1. SrNb2O5 (strontium niobium oxide) (No. 139): r2SCAN meta-GGA volume 12.6 Å³/atom
2. LuMoO4 (lutetium molybdenum oxide) (No. 15): r2SCAN+U K_0 175 GPa
3. Na3Mn2P3 (sodium manganese phosphide) (No. 4): r2SCAN meta-GGA theoretical lowest direct bandgap 0.89 eV
4. Cu2CdO2 (P-4c2): r2SCAN+rVV10 net magnetic moment μ 0.00 μB per atom
5. ThTcCo intermetallic (No. 74), temperature: 1200: PET-OMat CTE anisotropy Δα (max − min over a, b and c) between 300 K and 1200 K, from MD using a universal MLIP 14.8 ×10⁻⁶ K⁻¹
6. AuMoN (gold molybdenum nitride) (No. 147): r2SCAN meta-GGA E_hull (compound itself excluded from the hull) 54 meV/atom, cohesive energy (E_coh) 4.92 eV/atom, electronic DOS g(E_F) 0.25 per eV per atom
7. Si2Sb2Te (No. 147): r2SCAN+rVV10 volume 29.0 Å³/atom
8. Ba2ZnSb2 (barium zinc antimonide) (No. 72): HSE06 with spin-orbit coupling theoretical energy gap 0.57 eV
9. CuSn(OH)6 (No. 2): r2SCAN+rVV10 volume 8.2 Å³/atom
10. TaMoO4 (tantalum molybdenum oxide) (No. 109), (100) slab: r2SCAN meta-GGA valence band maximum below the vacuum level 4.99 eV
11. iron trigallide (No. 13): r2SCAN meta-GGA maximum magnetic moment on an individual atom 2.30 μB, net magnetization 0.00 T, magnitude of the spin polarization at the Fermi level 0.00 %, energy gain of the FM state over the most stable alternative spin configuration -51 meV per magnetic atom
12. BiSbS (No. 156): r2SCAN+rVV10 formation enthalpy -0.22 eV/atom
13. Cs4Cd2GaVSe8 (No. 5): r2SCAN meta-GGA ρ 4.37 g/cm^3, E_hull (compound itself excluded from the hull) 48 meV/atom, cohesive energy (E_coh) 3.14 eV/atom
14. Pb2TiO6 (lead titanium oxide) (No. 29), no spin: r2SCAN+rVV10 volume 12.2 Å³/atom
15. NiPd2Zn intermetallic (No. 123), (110) slab: r2SCAN meta-GGA work function φ 4.61 eV
16. Nb6WBi (I4/mmm): r2SCAN meta-GGA net magnetic moment μ 0.00 μB per atom
17. ZnGaN2 (R-3m): r2SCAN meta-GGA formation enthalpy -0.03 eV/atom
18. yttrium zirconate (No. 2), (-112) slab: r2SCAN meta-GGA valence band maximum below the vacuum level 6.45 eV
19. CuMgV2O6 (P-1): r2SCAN+U formation enthalpy -2.29 eV/atom
20. FeMoCl6 (iron molybdenum chloride) (No. 162), (10-10) slab: r2SCAN+U+rVV10 specific surface energy 0.11 J/m^2
21. CaMg4Te5 (calcium magnesium telluride) (No. 82): r2SCAN+rVV10 ρ 3.65 g/cm^3, E_hull (compound itself excluded from the hull) 78 meV/atom, cohesive energy (E_coh) 3.33 eV/atom
22. Nb2SeS2 (No. 11): r2SCAN+rVV10 (remark: the magnetic order is undecided) net magnetic moment μ 0.03 μB per atom
23. Al2SeF4 (No. 4): r2SCAN+rVV10 net magnetic moment μ 0.00 μB per atom
24. Ca2CuSe3 (calcium copper selenide) (No. 193): r2SCAN meta-GGA volume 23.2 Å³/atom
25. Mo2Be17 intermetallic (No. 194): r2SCAN meta-GGA net magnetic moment μ 0.00 μB per atom
26. MgV2O3 (magnesium vanadium oxide) (No. 12): HSE06 hybrid DFT net magnetic moment μ 0.00 μB per atom
27. NiFe2SiO6 (P21/c): r2SCAN+U theoretical energy gap 2.53 eV
28. Fe4VSe5 (P4/n): r2SCAN+rVV10 net magnetic moment μ 0.00 μB per atom
29. Sr-åkermanite (distrontium magnesium disilicate) (No. 113): r2SCAN meta-GGA shear modulus G 48 GPa, Young's modulus E 123 GPa
30. Cu2Ga2O5 (copper gallium oxide) (No. 2): r2SCAN meta-GGA ρ 6.19 g/cm^3, E_hull (compound itself excluded from the hull) 49 meV/atom, cohesive energy (E_coh) 4.53 eV/atom
31. K3ZrSeBrF4 (I4mm): SCAN ρ 3.02 g/cm^3
32. Ti4NiSi (titanium nickel silicide) (No. 124): r2SCAN meta-GGA volume 15.2 Å³/atom